DFT results

1. surface-bound TaI2 on silicon-terminated TaSi2(10-12): rev-vdW-DF2 (remark: the surface itself rearranges) net Bader charge of the adsorbate -0.06 e, work function change upon adsorption at one adsorbate per 1.53 nm² -0.30 eV, largest harmonic frequency of the adsorbed species 173 1/cm
2. α-cristobalite SiO2(101) with 4.9 single silanols per nm², C atom (in C6H18N3Si; bonded to 3 H and N; one of 6 alike) of the adsorbed product of the step O-H* + SiH(NMe2)3 → O-Si(NMe2)3* + H2, coverage 0.61 per nm²: r2SCAN ΔSCF on r2SCAN+rVV10 geometries (remark: not checked against measurements; the product may have lower forms) C 1s core-level shift (CLS) referenced to C with 3 H and one N as bonded neighbors in the free tris(dimethylamino)silane (3DMAS) molecule 0.08 eV, C 1s XPS binding energy shift due to initial-state effects, relative to C attached to 3 H and N in 3DMAS vapor 0.59 eV, final-state (screening) part of the C 1s shift (relative to C bonded to 3 H and N in gaseous SiH(NMe2)3) -0.51 eV
3. gas-phase dissociative ionization e⁻ + SnCl(NMe2) → SnCl⁺ + NMe2 + 2 e⁻: CCSD(T)//ωB97X-D3(BJ) (remark: not checked against measurements) thermochemical threshold at 0 K 10.04 eV
4. splitting of a free SF5Br molecule into neutral SF4Br and F fragments: r2SCAN-D4//ωB97X-D3(BJ) (remark: not checked against measurements; a species has a lower, rearranged form) dissociation energy at 0 K 4.09 eV
5. low-density amorphous structure of InGaZnO4 at 4.75 grams per cubic centimetre, O atom (bonded to 2 Ga and 1 Zn; 3.91 Å from the defect) at an O vacancy holding one H (charge -1; as H on metal; the missing O was bonded to 1 Ga and 3 Zn; nearest metals Ga at 1.7 Å, Zn at 1.8 Å, Zn at 2.1 Å, Ga at 3.7 Å and In at 3.7 Å): r2SCAN (remark: not checked against measurements; a learned potential made the glass; it may ionize in a larger cell; metals trap two of the electrons, and in HSE06 such forms are almost never as stable as charge +1; without the cell's charged background, about 0.2 eV higher per unit of positive charge; with the core hole its sign may differ) ΔE_B(O 1s, initial state) with respect to the pristine-film O average -0.15 eV, initial-state ΔBE(O 1s) vs. the same atom without the defect 0.12 eV
6. zinc-blende AlAs [F-43m], Fe on Al's site, neutral, 5 unpaired electrons, 1e20 defects/cm³: r2SCAN + T-matrix and Boltzmann transport (remark: this method missed its lab check; leaves out scattering by the defect's spin or reorientation) suppression of the phonon thermal conductivity at 300 K 46 %, thermal resistivity increment ΔW (300 K) 8.4 m K/kW
7. SiO2 on (110) silicon, O atom (bonded to 2 Si at 1.62 to 1.64 Å with an angle of 127°; 2.3 Å from the defect's centre; 2.3 Å into the amorphous SiO2 from the interface) at an O vacancy (charge 0; 0.6 Å into the amorphous SiO2 from the interface) in a stack: r2SCAN ΔSCF on HSE06 geometries (remark: atoms' shifts narrowly missed their lab check; one small model of the interface) O 1s BE shift (reference: mean peak position inside the amorphous SiO2, defect absent) -0.52 eV
8. gaseous Pt(OAc)2, name: bis(acetato)platinum: binary-encounter-Bethe (BEB) theory on Hartree-Fock orbitals with an ωB97M-V threshold (remark: not checked against measurements; Hartree-Fock's electronic state may differ from DFT's) maximum total electron-impact ionization cross section 18.8 Å², electron ionization (EI) cross-section peak energy 90 eV
9. stepped silicon (001)-(2×1) surface, rebonded SB edge structure, all other surface sites capped by H, reaction Ge2H6(g) → Ge2H5* + H* (dissociative adsorption) at two neighbouring rebonded atoms at a step's foot (bare Si and bare Si), periodic surface cell, 4.73 nm²: r2SCAN+rVV10 (remark: this method missed its lab check on barriers; the saddle may be that of another motion) ΔE‡ (from the adsorbed state) 0.05 eV, transition-state energy relative to the separated reactants -0.38 eV, E_a,rev 2.40 eV, overall kinetic barrier (largest cumulative energy climb between any state and a later one) 0.05 eV
10. fragmentation of an isolated ZnCl2(OH2) molecule into ZnCl2⁻ and H2O upon electron attachment: ωB97M-V//ωB97X-D3(BJ) (remark: not checked against measurements) thermochemical threshold at 0 K -0.55 eV
11. wurtzite ZnO containing 50 at.% beryllium relative to total cations, unstressed single-domain crystal, disorder represented by a single Zn24Be24O48 quasirandom cell: PBEsol (remark: not checked against measurements) elastic stiffness constant C11 267 GPa, elastic stiffness constant C12 127 GPa, elastic stiffness constant C13 113 GPa, elastic stiffness constant C33 275 GPa, elastic stiffness constant C44 65 GPa
12. Mo(CO)(NO) on the (111) surface of molybdenum: optB88-vdW//rev-vdW-DF2 (remark: the same calculation in rev-vdW-DF2 missed its lab check; some starts fell apart, so it may be short-lived) E_f [Mo(s)/CH4(g)/H2O(g)/NH3(g)/H2(g) references] 1.48 eV
13. the reaction Ti(N(CH3)2)* + H* → Ti* + HN(CH3)2* on Si-terminated C49-TiSi2(021) (axes a < c < b): rev-vdW-DF2 breaking Ti-N bond distance at the TS 3.48 Å, length of the forming N-H bond in the transition state 1.59 Å, rigid-slab imaginary frequency at the first-order saddle point, given as a positive number 923 1/cm, net atomic Bader charges summed over the adsorbate in the transition state 0.13 e, zero-point vibrational energy correction to the forward reaction barrier -0.04 eV
14. gas-phase abstraction Ir(EtCp)(chd) + CH3 → Ir(cyclo[CH2CHCHCHCHCH])(EtCp) + CH4, chd: 1,3-cyclohexadiene: ωB97M-V//ωB97X-D3(BJ) Eckart tunneling correction factor for the highest transition state at 100 °C 6.5, Eckart tunneling correction factor for the highest transition state at 200 °C 3, Eckart tunneling correction factor for the highest transition state at 300 °C 2.1, Eckart tunneling correction factor for the highest transition state at 400 °C 1.7
15. reaction C2F2(g) + e⁻ → C2F⁺(g) + F⁻(g) + e⁻, parent molecule: difluoroacetylene: ωB97M-V//ωB97X-D3(BJ) (remark: not checked against measurements) thermochemical threshold at 0 K 13.04 eV
16. Rh2Si [Pnma], (012) surface, outer planes as cut: Rh/Rh/Si/Si at depths of 0.0/0.1/0.3/0.5 Å, axes: 5.5 × 3.9 × 7.4 Å: RPBE//rev-vdW-DF2 (remark: not checked against measurements) γ_surf 1.82 J/m²
17. Ru(C2H5)Cp(CO)2 adsorbed on Ru(0001) precovered with 5.0 C2H5 per nm², cell cross-section 1.59 nm^2: rev-vdW-DF2 (remark: the layer rearranges into a higher form than its reference, and a lower one may exist; the search may have missed a lower arrangement of the layer) net Bader charge of the adsorbate -1.09 e, work function shift upon adsorption 0.10 eV, largest harmonic frequency of the adsorbed species 3177 1/cm
18. CH3N(CH3)CHCN(CH3)CH3 on the (0001) surface of cobalt: rev-vdW-DF2 shortest N-Co distance (adsorbate N, surface Co) 2.06 Å, shortest C-Co distance (adsorbate C, surface Co) 1.93 Å, longest intra-adsorbate C-N bond length 1.49 Å, C–C bond distance in the adsorbate 1.42 Å
19. vacuum-separated HfO2 (001) slab containing 3 cation planes and constructed from the non-centrosymmetric orthorhombic structure (space group Pca2_1), c as the polar axis, uptake of 2 H2O per surface plus transfer of 1 H⁺ from the positive to the negative surface, cell area 26 Å²: r2SCAN+rVV10 (remark: not checked against measurements) cation interlayer distance d_1,2, counted from the positive polar face 2.522 Å, cation interlayer distance d_2,3, counted from the positive polar face 2.500 Å
20. o-Hf0.25Zr0.75O2 (Pca2₁, polar) with 4.69% of O sites vacant and uncompensated, σ = 0, Zr24Hf8O61 SQS (one configuration), monodomain, direction 1 = longest axis, direction 3 = +P defined from the fluorite structure: PBEsol (remark: not checked against measurements) elastic stiffness constant C44 83 GPa, elastic stiffness constant C55 87 GPa, elastic stiffness constant C66 124 GPa
21. CoH(PF3)4 adsorbed on Co/Si-terminated CoSi(100): detailed balance with unit sticking on rev-vdW-DF2 (remark: this method missed its lab check on binding energies) log10(k_d/s⁻¹) for desorption at 200 °C 10.2, log10(k_d/s⁻¹) for desorption at 300 °C 11.4, log10(k_d/s⁻¹) for desorption at 400 °C 12.3
22. splitting of adsorbed SiCl2I2 into adsorbed SiClI2 and one chlorine adatom on the silicon-terminated (10-11) plane of hexagonal MoSi2: harmonic transition-state theory on RPBE//rev-vdW-DF2 (remark: an earlier saddle may be higher; the reactant is unbound in this method, so this means little) log10 k_f(200 °C) in s⁻¹ 4.5, log10 k_f(300 °C) in s⁻¹ 6.1, log10 k_f(400 °C) in s⁻¹ 7.1
23. N on O's site in amorphous In-Ga oxide (In:Ga = 1:1), at an O site originally bonded to Ga at 1.85 Å, Ga at 1.88 Å, Ga at 2.04 Å: DD-PBE0 (remark: a learned potential made the glass; not checked against measurements, and a related check on crystals missed; a single hole may be bound too weakly; one site in one model) transition level ε(+1/0) measured down from the CBM 0.58 eV, transition level ε(0/-1) measured down from the CBM 1.12 eV, transition level ε(+1/0) measured from the VBM 3.13 eV, transition level ε(0/-1) measured from the VBM 2.59 eV
24. hydroxyl-covered (0001) face of alpha-Al2O3 bearing 15.3 bridged OH groups per square nanometre, F atom (bonded to Mo; accepting an H bond from O; one of 5 alike) of intact adsorbed MoF6, θ = 0.73 nm⁻²: r2SCAN on r2SCAN+rVV10 geometries (remark: a bond of the surface opens; less sure, as electrons probably drifted into a level that the hole pulls down) Q_Bader of F (final state, incl. core-hole charge) 0.02 e, adsorbate's uptake of Bader electrons in response to core ionisation (overstates the charge transfer) 0.33